Formula, Symmetry, Case, Functional, Remark, ⁶⁷Zn isotropic hyperfine interaction A_iso [MHz], ⁶⁷Zn anisotropic hyperfine constant b (A∥ = a + 2b) [MHz]
wurtzite ZnO, P63mc, "Pd on Zn's site, charge +1, spin 3/2, about C3v symmetry, nucleus: Zn with 4 O at 1.95 to 2.02 Å, 3.24 Å from the atom with the most spin, mean of 3 alike", r²SCAN on HSE06 geometries, the isotropic part lacks core polarization, -2.18, 0.26